| Formula | Symmetry | Functional | Remark | Result | measured |
|---|---|---|---|---|---|
| (331) MgO surface | F4̄3m, #216 | DFT-r2SCAN | may be polar | surface energy 2.0 J/m² | MgO (Fm-3m): mean surface energy = 1 J/m² (298 K, in vacuum or inert gas) |
| Fe₇Co | R3̄m, #166 | DFT-r2SCAN | - | mean atomic volume 12 Å³/atom | - |